DFT results

Formula & Symmetry & Functional & Shear modulus [GPa] & Young's modulus [GPa] \\
\hline
KNaSmTaO5 & P4/nmm & r²SCAN & 43 & 110 \\
Ca4MnO5 & C2/m & r²SCAN & 74 & 186 \\
ZrFeCo & Imma & r²SCAN & 68 & 176 \\
NaAl6Sb7Te8Cl24 & P1 & r2SCAN+rVV10 & 6 & 17 \\